Within DFT (PBEsol), boundary diffusion of Cl along the Σ5 (001) TGB in face-centered cubic Rh (remark: the same calculation in r2SCAN missed its lab check; may depend on the cell's width) is found to have a relative energy of the Cl interstitial or interstitialcy, referenced to the most stable Cl state there of 1.00 eV.